Within DFT (r2SCAN), Ca1 In3 Sn1 in Cmcm, orthorhombic is found to have a D(E_F) with spin-orbit interaction of 0.36 per eV per atom.

Hf4 Zn1 in I4/mmm, tetragonal was studied in DFT (r2SCAN), where its D(E_F) with spin-orbit interaction equals 1.01 per eV per atom and its cohesive energy with SOC equals 5.19 eV per atom.

Within DFT (r2SCAN), Ca2 In3 Pt2 in C2/m, monoclinic is found to have a D(E_F) with spin-orbit interaction of 0.34 per eV per atom.

Within DFT (r2SCAN), Pt2GeSi in P21/m is found to have a D(E_F) with spin-orbit interaction of 0.24 per eV per atom.

Within DFT (r2SCAN), Ga3 Ni4 Sn1 Y2 in P-4m2, tetragonal is found to have a D(E_F) with spin-orbit interaction of 0.60 per eV per atom.

Within DFT (r2SCAN), Al2 Au3 Ti1 in P63/mmc, hexagonal is found to have a D(E_F) with spin-orbit interaction of 0.48 per eV per atom.

Fe2 Ni1 Pt3 in P4/mmm, tetragonal was studied in DFT (r2SCAN), where its D(E_F) with spin-orbit interaction equals 0.93 per eV per atom and its cohesive energy with SOC equals 5.12 eV per atom.

Within DFT (r2SCAN), Al3 Hf3 Pt1 Si2 in P-62m, hexagonal is found to have a D(E_F) with spin-orbit interaction of 0.62 per eV per atom and a cohesive energy with SOC of 5.57 eV per atom.

LaIrIn5 in P4/mmm was studied in DFT (r2SCAN), where its D(E_F) with spin-orbit interaction equals 0.33 per eV per atom.

Sn1 Ti8 in I4/mmm, tetragonal was studied in DFT (r2SCAN), where its D(E_F) with spin-orbit interaction equals 1.08 per eV per atom.

Within DFT (r2SCAN), Au1 Ca2 Pd3 Sn4 in P-4m2, tetragonal is found to have a D(E_F) with spin-orbit interaction of 0.40 per eV per atom.

Within DFT (r2SCAN), MnPt5Zn6 in Cmmm is found to have a D(E_F) with spin-orbit interaction of 0.26 per eV per atom and a cohesive energy with SOC of 3.70 eV per atom.